Simulation summary

Compound & Space group & Functional & Result \\
\hline
Cs2US2Br4 & C2/m & r²SCAN+SOC & valence-band spin splitting 0.00 meV; k-linear spin-splitting coefficient of the valence band 0.00 eV Å; spin-splitting energy ΔE (CB) 0.00 meV; CB spin-splitting coefficient α 0.00 eV Å \\
K2Li2CeSe4 & C2/m, monoclinic & r²SCAN+SOC & valence-band spin splitting 0.00 meV; k-linear spin-splitting coefficient of the valence band 0.00 eV Å; spin-splitting energy ΔE (CB) 0.00 meV; CB spin-splitting coefficient α 0.00 eV Å \\
monoclinic BaGaNbO$_5$ & #15 & r²SCAN+SOC & valence-band spin splitting 0.00 meV; k-linear spin-splitting coefficient of the valence band 0.00 eV Å; spin-splitting energy ΔE (CB) 0.00 meV; CB spin-splitting coefficient α 0.00 eV Å \\
tetragonal CaThN$_2$ & #141 & r²SCAN+SOC & valence-band spin splitting 0.00 meV; k-linear spin-splitting coefficient of the valence band 0.00 eV Å; spin-splitting energy ΔE (CB) 0.00 meV; CB spin-splitting coefficient α 0.00 eV Å \\
BeF2 & P6222 & r²SCAN+SOC & valence-band spin splitting 0.00 meV; spin-splitting energy ΔE (CB) 0.00 meV \\
monoclinic Pt$_5$In$_2$S$_6$ & #14 & r²SCAN+SOC & valence-band spin splitting 0.00 meV; k-linear spin-splitting coefficient of the valence band 0.00 eV Å; spin-splitting energy ΔE (CB) 0.00 meV; CB spin-splitting coefficient α 0.00 eV Å \\
Tutton salt Tl$_2$Mg(SeO$_4$)$_2$·6H$_2$O & - & r²SCAN+SOC & valence-band spin splitting 0.00 meV; k-linear spin-splitting coefficient of the valence band 0.00 eV Å; spin-splitting energy ΔE (CB) 0.00 meV; CB spin-splitting coefficient α 0.00 eV Å \\
monoclinic CH$_3$ClN$_4$O$_4$ & #14 & r²SCAN+SOC & valence-band spin splitting 0.00 meV; k-linear spin-splitting coefficient of the valence band 0.00 eV Å; spin-splitting energy ΔE (CB) 0.00 meV; CB spin-splitting coefficient α 0.00 eV Å \\